DFT results

bare Ti(0001), reacted acetic acid (split into C2H3O (on Ti) and OH (on Ti)), coverage 0.84 per nm² by r2SCAN on r2SCAN+rVV10 geometries (remark: other products may be lower) → WF after adsorption 3.88 eV
Ru(0001) with a quarter monolayer of atomic oxygen adsorbed at hcp hollows in a (2×2) arrangement, intact adsorbed HI, surface coverage 0.99 nm⁻² by r2SCAN on r2SCAN+rVV10 geometries (remark: at best metastable, as a reacted form is lower) → WF after adsorption 4.62 eV
bare Mo(110), intact adsorbed SiMeCl3, coverage 0.89 per nm² by r2SCAN on r2SCAN+rVV10 geometries (remark: at best metastable, as a reacted form is lower) → WF after adsorption 3.84 eV
adsorbate-free Pt (111) facet, adsorbed product of the step OMe* → H2C=O* + H* (earlier: OMe is adsorbed alone), surface coverage 0.94 nm⁻² by r2SCAN on r2SCAN+rVV10 geometries (remark: the program warned about the relaxation's electronic state; the product may have lower forms) → WF after adsorption 5.44 eV
adsorbate-free Co (0001) facet, reacted SOCl2 (split into S (on Co), O (on Co) and 2 × Cl (on Co)), surface coverage 1.19 nm⁻² by r2SCAN on r2SCAN+rVV10 geometries (remark: other products may be lower) → WF after adsorption 5.32 eV
Ir(111), with a quarter layer of O in fcc hollows (2×2), reacted SiH2(NMe2)2 (split into C4H12N2Si (on Ir and O), H (on O) and H (on Ir)), coverage 0.98 per nm² by r2SCAN on r2SCAN+rVV10 geometries (remark: other products may be lower) → WF after adsorption 4.22 eV
bare Cu(100), reacted Si2Cl6 (split into Cl5Si2 (on Cu) and Cl (on Cu)), coverage 0.99 per nm² by r2SCAN on r2SCAN+rVV10 geometries (remark: other products may be lower) → WF after adsorption 4.79 eV
bare Rh(111), intact adsorbed HNEtMe, coverage 1.01 per nm² by r2SCAN on r2SCAN+rVV10 geometries → WF after adsorption 3.92 eV